Within TM, MgTi₂O₄ spinel in No. 227 ((110) plane strained biaxially by +1%) is found to have a density of states within about 0.4 eV of the Fermi energy of 0.603 states/eV per atom, an E_strain of 1.451 meV/atom and a ⟨σ∥⟩ (tension positive) of 2.430 GPa. Within DFT (r2SCAN), Sc₂ZnSi₂ in No. 127 is found to have a density of states within about 0.2 eV of the Fermi energy of 0.258 states/eV per atom. antiperovskite Gd₃AlC ((001) plane strained biaxially by -2.4%) was studied in DFT-LDA, where its magnetic moment per atom equals 4.24 Bohr magnetons per atom. Within hybrid DFT (HSE06), Ti₈Mo₂NiPt in No. 139 ((100) plane strained biaxially by -1.5%) is found to have a volume per atom of 15.4 Å3/atom. K3VO4 in I-42m (+2% biaxial strain in the (001) plane) was studied in LC-ωPBE, where its calculated bandgap equals 10.60 eV. Within r2SCAN+D3(BJ), RbScC2O6 in R-3 is found to have an εs of 7.8. Within rVV10, AuO2F6 in P-1 (at 4 GPa) (remark: without LO-TO splitting) is found to have a highest Γ-point phonon frequency of 1664 cm-1. Within DFT (r2SCAN), Mg₄AlGa₃As₄O₄ in No. 1 is found to have a volume per atom of 16.8 Å3/atom.